{"formula": "lanthanum cadmium aluminum sulfide (La₃CdAlS₇)", "sg": "P6₃", "case": "at 300 kelvin", "xc": "r2SCAN meta-GGA", "frequency below which heat is carried in 100 nm grains (50%) [cm-1]": 37, "frequency below which heat is carried in 100 nm grains (90%) [cm-1]": 110}
{"formula": "BaTm2S4", "sg": "Pnma", "case": "at 600 K", "xc": "r²SCAN+rVV10", "frequency below which heat is carried in 100 nm grains (50%) [cm-1]": 53, "frequency below which heat is carried in 100 nm grains (90%) [cm-1]": 111}
{"formula": "CeOs4P12", "sg": "Im-3", "case": "at 600 K", "xc": "r2SCAN meta-GGA", "frequency below which heat is carried in 100 nm grains (50%) [cm-1]": 106, "frequency below which heat is carried in 100 nm grains (90%) [cm-1]": 247}
{"formula": "Gd₃SbO₃", "sg": "C2/m", "case": "at 300 kelvin", "xc": "r2SCAN meta-GGA", "frequency below which heat is carried in 100 nm grains (50%) [cm-1]": 59, "frequency below which heat is carried in 100 nm grains (90%) [cm-1]": 162}
{"formula": "W₂Te₃Se", "sg": "Pm", "case": "at 600 kelvin", "xc": "r²SCAN+rVV10", "frequency below which heat is carried in 100 nm grains (50%) [cm-1]": 49, "frequency below which heat is carried in 100 nm grains (90%) [cm-1]": 98}
{"formula": "V₂O₂(CN₂)", "sg": "P3̄m1", "case": "at 600 kelvin", "xc": "r2SCAN meta-GGA", "frequency below which heat is carried in 100 nm grains (50%) [cm-1]": 150, "frequency below which heat is carried in 100 nm grains (90%) [cm-1]": 311}
{"formula": "MnNb2O6", "sg": "Pbcn", "case": "at 600 K", "xc": "r²SCAN+U", "frequency below which heat is carried in 100 nm grains (50%) [cm-1]": 80, "frequency below which heat is carried in 100 nm grains (90%) [cm-1]": 264}
{"formula": "Y2GeO5", "sg": "Pnma", "case": "at 300 K", "xc": "r2SCAN meta-GGA", "frequency below which heat is carried in 100 nm grains (50%) [cm-1]": 85, "frequency below which heat is carried in 100 nm grains (90%) [cm-1]": 214}